crystal  symmetry  system  functional  remark  result
SrRh<sub>2</sub>Ge<sub>2</sub>  I4/mmm, No. 139  (001) surface, another cut  r2SCAN  -  surface energy per unit area 1.02 J m⁻²
YAsO<sub>3</sub>  P2<sub>1</sub>/c, No. 14  -  r2SCAN+rVV10  -  heat of formation -2.68 eV/atom
SrZnCl<sub>4</sub>  I4<sub>1</sub>/a, No. 88  -  r2SCAN+rVV10  -  heat of formation -2.19 eV/atom
Er2MgCo2  Cmmm  -  r2SCAN  4f moments left out  net spin moment 0.00 Bohr magnetons per atom
LaTi<sub>3</sub>SnBi<sub>3</sub>  Fmmm, No. 69  -  r2SCAN  -  volume per atom 24.4 A^3/atom
CaTh<sub>2</sub>N<sub>3</sub>  P-3m1, No. 164  -  PBE  -  ρ<sub>calc</sub> 8.86 g/cm^3; crystal binding energy relative to isolated atoms 6.48 eV/atom; density of states at the Fermi level 0.28 per eV per atom
ordered CuAlSe<sub>0.5</sub>S<sub>1.5</sub>  C2, No. 5  (20-1) surface  r2SCAN+rVV10  -  electron affinity (semilocal DFT) 3.51 eV; semilocal ionization energy 5.52 eV
PbGeS<sub>2</sub>  P-1, No. 2  (20-1) surface  r2SCAN+rVV10  -  surface energy per unit area 0.38 J m⁻²
AcPt<sub>2</sub>Si  Cmcm, No. 63  -  r2SCAN  -  ρ<sub>calc</sub> 12.69 g/cm^3; energy above the lowest-energy combination of other phases -43 meV atom⁻¹; crystal binding energy relative to isolated atoms 6.09 eV/atom; density of states at the Fermi level 0.47 per eV per atom
ScNiB<sub>4</sub>  Cmmm, No. 65  -  PBE  -  ρ<sub>calc</sub> 4.62 g/cm^3; energy above the lowest-energy combination of other phases -56 meV atom⁻¹; crystal binding energy relative to isolated atoms 6.21 eV/atom; density of states at the Fermi level 0.33 per eV per atom
Sr<sub>12</sub>O<sub>11</sub>  P4/mmm, No. 123  -  r2SCAN+rVV10  -  ρ<sub>calc</sub> 4.92 g/cm^3; crystal binding energy relative to isolated atoms 5.25 eV/atom; density of states at the Fermi level 0.061 per eV per atom
BaGaSi  P-6m2, No. 187  (11-20) surface  r2SCAN+rVV10  -  WF 3.29 eV
Pb<sub>5</sub>Cr<sub>2</sub>V<sub>2</sub>O<sub>16</sub>  C2, No. 5  no spin  r2SCAN+rVV10  -  heat of formation -1.91 eV/atom
Zn<sub>2</sub>ScO<sub>2</sub>N  P-3m1, No. 164  -  r2SCAN  -  net spin moment 0.00 Bohr magnetons per atom
isolated Sb atom in bulk Cu subjected to +0.4 GPa at 350 °C  -  -  PBEsol barriers and modes in the five-frequency model  positive pressure is hydrostatic tension  log10 solute diff. coeff. (cm2/s) -15.75
WSe<sub>2</sub>:Nb (N_Nb = 10^20.6 cm⁻³, T<sub>growth</sub> = 1100 °C, anion share = 0.65)  -  -  HSE06 defect energies with mass action  in holes, at the solubility limit  log₁₀(doping limit/cm⁻³) 21.03
Ge with 42% Si, doped with 10^20.2 cm⁻³ Ga and 10^20 cm⁻³ Sn, grown at 900 °C with 10^0 bar of hydrogen  -  -  VASP (PBEsol with hybrid band edges)  -  log₁₀(p/cm⁻³) 20.20; acceptor ionization energy 0.0228 eV; log₁₀ solid solubility (cm⁻³) 20.33; supersaturation (μ − μ<sub>sat</sub>) -0.0729 eV
CaMg<sub>2</sub>Cl<sub>6</sub>  P-31m, No. 162  -  r2SCAN+rVV10  -  volume per atom 24.0 A^3/atom
LuScN<sub>2</sub>  R-3m, No. 166  -  r2SCAN  -  shear modulus of elasticity 158 GPa; E-modulus 375 GPa
Mg<sub>2</sub>Pt  I4/mmm, No. 139  -  r2SCAN  -  net spin moment 0.00 Bohr magnetons per atom
LaPtInSn2  P4/nmm  -  PBEsol  -  heat of formation -0.66 eV/atom
Ag<sub>2</sub>PdTiO<sub>6</sub>  C2/m, No. 12  (001) surface  band alignment in G0W0 (on r2SCAN's bands)  -  quasiparticle ionisation energy (IE) from G_0W_0 7.40 eV; G0W0 electron affinity of the most stable surface 6.17 eV
Ti<sub>4</sub>Al<sub>2</sub>CN  P-3m1, No. 164  -  r2SCAN  -  heat of formation -1.03 eV/atom
YPuO<sub>4</sub>  P4/mmm, No. 123  -  r2SCAN  -  heat of formation -3.48 eV/atom